Simulation summary

According to HSE06 with spin-orbit coupling, BiGeTe3 [No. 148] has a HSE06+SOC band gap of 0.11 eV and an E_inv (HSE06, negative for inverted bands) of -0.11 eV. According to HSE06 with spin-orbit coupling, tetradymite-type Sb2Te2Se has a HSE06+SOC band gap of 0.03 eV and an E_inv (HSE06, negative for inverted bands) of 0.03 eV. At the HSE06 with spin-orbit coupling level, cubic antiperovskite SnSr3O shows a HSE06+SOC band gap of 0.00 eV and an E_inv (HSE06, negative for inverted bands) of 0.02 eV. According to HSE06 with spin-orbit coupling, In2GeSe [No. 122] has a HSE06+SOC band gap of 0.32 eV and an E_inv (HSE06, negative for inverted bands) of 0.34 eV. At the HSE06 with spin-orbit coupling level, In2TeSe [No. 187] shows a HSE06+SOC band gap of 0.58 eV and an E_inv (HSE06, negative for inverted bands) of 0.58 eV. According to HSE06 with spin-orbit coupling, InBiTe2 [No. 166] has a HSE06+SOC band gap of 0.13 eV and an E_inv (HSE06, negative for inverted bands) of 0.58 eV. At the HSE06 with spin-orbit coupling level, rock-salt PbPo shows a HSE06+SOC band gap of 0.00 eV and an E_inv (HSE06, negative for inverted bands) of -0.51 eV.